Compound & Symmetry & Method & Remark & Result \\
\hline
hexagonal KTlGe & P$\bar{6}$m2, hexagonal & MACE-MPA-0 (machine-learned potential) & - & elastic constant C44 7.00 GPa; Poisson's ratio (Hill average) 0.286; longitudinal speed of sound in a polycrystal 2.451 km/s; transverse speed of sound in a polycrystal 1.341 km/s; elastic Debye temperature 136.2 K \\
hexagonal PbTe & P6$_{3}$/mmc, hexagonal & GGA-PBEsol & doubtful: the smearing may have much effect on the result & lowest optical phonon at the zone centre (negative if imaginary) 32.47 cm⁻¹ \\